With MACE-MPA-0 (machine-learned potential), we obtain for HfZrSeTe5 (space group Pm) (remark: doubtful: it includes the strain energy of another functional's geometry) a formation energy of -0.74 eV per atom.

Calculations on Al2Ga2S5Se (space group C2) (biaxial ε∥ = -0.75%, (001) plane) with hybrid DFT (HSE06) yield a calculated band gap of 2.05 eV.

With DFT (PBEsol), we obtain for FeGe2 (space group I4/mcm) (+0.75% uniaxial strain along [001]) a net magnetic moment of 0.35 μB per atom.

Calculations on Sr4Sb2S (space group I4/mmm) with DFT (r2SCAN) yield a mean electron effective mass of 0.31 electron masses.

With DFT (r2SCAN), we obtain for KHSe (space group P21/m) (remark: doubtful: it relaxed to a cell whose proportions differ from the given one's by over 8%; without LO-TO splitting) a highest zone-center phonon frequency of 2375 cm⁻¹.

With DFT-LDA, we obtain for C16H4F6P2Se2 (space group P-1) (6 GPa) a calculated smallest direct gap of 1.210 eV.

With DFT (PBEsol), we obtain for CrNi3S4 (space group P-43m) a bulk modulus of 66 GPa.

With DFT (r2SCAN), we obtain for Ru3Rh2NiAl2 (space group P4/mmm) a density of states within about 0.2 eV of the Fermi level of 0.822 states/eV per atom.

With DFT (r2SCAN), we obtain for germanium diselenide (GeSe2) (space group P41212) a lattice constant a of 6.226 Å, a lattice constant c of 8.634 Å, a density of 4.576 g/cm³, a mean distance to the nearest neighbour of 2.354 Å, a shortest distance from Se to its first shell of neighbours of 2.354 Å and a longest distance from Se to its first shell of neighbours of 2.403 Å. As measured, GeSe2 (amorphous) has a density of 4.22 g/cm³.

With PET-MAD-S 1.6 (machine-learned potential), we obtain for In3AlSb4 (space group P4/mmm) a formation energy of -0.01 eV per atom.

Calculations on zinc hexafluorozirconate (ZnZrF6) (space group R-3) with hybrid DFT (HSE06) yield a calculated band gap of 8.78 eV.

With rVV10, we obtain for C4Cl3CoO4Pb (space group R3) (remark: doubtful) a hole mass (harmonic mean over directions) of 6.691 m_e.

Calculations on MoWFe2As4 (space group Pm) with HISS yield a net magnetic moment of 0.67 μB per atom.

With HSE06+D3, we obtain for carbon ditelluride (CTe2) (space group Pbcn) a calculated smallest direct gap of 1.607 eV and a hole mass (harmonic mean over directions) of 0.494 m_e.

With PET-MAD-S 1.6 (machine-learned potential), we obtain for Ca4SeTe3 (space group Cmmm) a lowest optical phonon at the zone centre (negative if imaginary) of 60.50 cm⁻¹.

Calculations on MnAlSbS (space group R3m) with hybrid DFT (HSE06) (remark: not the ground state) yield a largest spin moment on one atom of 4.531 μB.